With PBEsol on HSE06 geometries, we obtain for the (Va$_{\mathrm{O}}$–Si$_{\mathrm{Hf}}$) defect complex in HfO$_{2}$ (No. 29) (charge +1, spin 1/2, on the O site with 4 Hf at a mean 2.18 Å, about C1 symmetry, nucleus: Hf with 6 O at 2.05 to 2.24 Å, 3.37 Å from the atom with the most spin) (remark: hardly checked against measurements for such a metal; the electron may be partly the host's own; the orbital term is left out, and may be large; the isotropic part lacks core polarization) an isotropic ¹⁷⁷Hf hyperfine coupling a of 27.1 MHz and an axial ¹⁷⁷Hf hyperfine coupling b (A∥ = a + 2b) of 7.52 MHz.